First-principles data

* MoO2I2* → MoOI2* + O* on Mo(321) precovered with 7.2 CO/nm², 1.11 nm² cell: RPBE//rev-vdW-DF2 (remark: the saddle has no imaginary mode on a rigid slab; the surface itself rearranges; the layer rearranges into a higher form than its reference, and a lower one may exist) energy of the activated complex relative to the reactant in the gas phase -1.80 eV, ETS(covered) − ETS(clean), both relative to the gas phase 2.92 eV
* RhF6* → RhF5* + F* on Rh(111) precovered with 7.9 CO/nm², 1.01 nm² cell: optB88-vdW//rev-vdW-DF2 (remark: the same calculation in rev-vdW-DF2 missed its lab check on clean surfaces' barriers; any barrier to entering the layer is left out) energy of the activated complex relative to the reactant in the gas phase -2.81 eV
* the reaction Si2H6* → 2 SiH3* on Ru(0001) precovered with 2.5 acac per nm², 1.59 nm² cell, acac: acetylacetonate: rev-vdW-DF2 (remark: this method missed its lab check on clean surfaces' barriers; any barrier to entering the layer is left out) energy of the activated complex relative to the reactant in the gas phase -3.67 eV
* CH3CH2OH* → CH3CH2O* + H* on Ir(111) precovered with 2.9 CH2CHCH2/nm², 1.03 nm² cell: r²SCAN+rVV10//rev-vdW-DF2 (remark: the same calculation in rev-vdW-DF2 missed its lab check on clean surfaces' barriers; any barrier to entering the layer is left out) energy of the activated complex relative to the reactant in the gas phase -0.04 eV
* SiH2Cl2* → SiHCl2* + H* on NiSi(111) (Ni/Si-terminated) with 1.9 nm⁻² of preadsorbed N,N'-dimethylacetamidinate, 1.54 nm² cell, Me-amd: N,N'-dimethylacetamidinate: optB88-vdW//rev-vdW-DF2 (remark: the same calculation in rev-vdW-DF2 missed its lab check on clean surfaces' barriers; the barrier may be too high, as the path starts above the reactants' lowest state; the layer rearranges into a higher form than its reference, and a lower one may exist; the search may have missed a lower arrangement of the layer; the saddle is mainly another motion than the bond's breaking) energy of the activated complex relative to the reactant in the gas phase -0.18 eV